ZrS2 [R-3m, no. 166], biaxial ε_∥ = -0.5%, (0001) plane by rVV10 -> E_strained − E_unstrained 0.561 meV atom⁻¹, mean biaxial stress (tension positive) -0.777 GPa
AlGaAsSb [P3m1, no. 156] by HISS -> theoretical band gap E_g 0.7 eV